Calculated properties

| Crystal | Symmetry | Theory | Elastic tensor component C44 [GPa] | VRH Poisson's ratio | Longitudinal sound speed in the polycrystalline material [km/s] | Isotropic aggregate VS [km/s] | Debye temperature from elastic wave velocities [K] |
|---|---|---|---|---|---|---|---|
| Ni2ZrSi2 | I4/mmm | PET-OMAD-S (machine-learned potential) | 89.98 | 0.324 | 6.258 | 3.196 | 448.6 |
| Ta3NbC2 | P3m1 | PBEsol | 117.9 | 0.280 | 5.758 | 3.186 | 442.0 |